Simulation summary

Crystal  Symmetry  Method  Shear modulus [GPa]  Young's modulus [GPa]  experiment
orthorhombic gallium ferrite  -  DFT-r2SCAN  76  201  -
potassium arsenite  Cc, #9  DFT-r2SCAN  14  35  -
α-alumina  -  DFT-r2SCAN  165  407  shear modulus 160 GPa (typical, >99% Al2O3 sintered ceramic), Young's modulus 370 GPa (ceramic, sintered)
AlHf2C MAX phase  P63/mmc, #194  DFT-r2SCAN  114  271  -